First-principles data

Compound & Space group & Case & Method & Remark & Result \\
\hline
manganese(II) sulfide & P63/mmc & - & PBEsol+DMFT & not the ground state & largest paramagnetic-state d-shell local moment at long times 2.421 Bohr magnetons; maximum equal-time d-shell moment 2.905 Bohr magnetons \\
Ni5GaSi & P4/mmm & - & PBEsol+DMFT & - & largest paramagnetic-state d-shell local moment at long times 0.158 Bohr magnetons; maximum equal-time d-shell moment 0.999 Bohr magnetons; quasiparticle mass enhancement 1/Z 1.433 \\
PdPt2Ni4 & C2/m & - & PBEsol+DMFT & - & largest paramagnetic-state d-shell local moment at long times 0.403 Bohr magnetons; maximum equal-time d-shell moment 1.056 Bohr magnetons; quasiparticle mass enhancement 1/Z 2.012 \\
HfTi2Pt4Sb4 & Fmm2 & - & PBEsol+DMFT & - & largest paramagnetic-state d-shell local moment at long times 0.000 Bohr magnetons; maximum equal-time d-shell moment 1.581 Bohr magnetons \\
Fe2In3 & P-3m1 & - & PBEsol+DMFT & - & largest paramagnetic-state d-shell local moment at long times 1.740 Bohr magnetons; maximum equal-time d-shell moment 2.264 Bohr magnetons; quasiparticle mass enhancement 1/Z 4.440 \\
Co2AlPb2 & P-3m1 & - & PBEsol+DMFT & - & largest paramagnetic-state d-shell local moment at long times 0.280 Bohr magnetons; maximum equal-time d-shell moment 1.397 Bohr magnetons; quasiparticle mass enhancement 1/Z 1.473 \\
LuCoGaO4 & Cm & at 3 GPa & PBEsol+DMFT & - & largest paramagnetic-state d-shell local moment at long times 2.860 Bohr magnetons; maximum equal-time d-shell moment 2.886 Bohr magnetons \\
vanadium nitride & I4/mmm & - & PBEsol+DMFT & - & largest paramagnetic-state d-shell local moment at long times 0.409 Bohr magnetons; maximum equal-time d-shell moment 1.776 Bohr magnetons; quasiparticle mass enhancement 1/Z 1.564 \\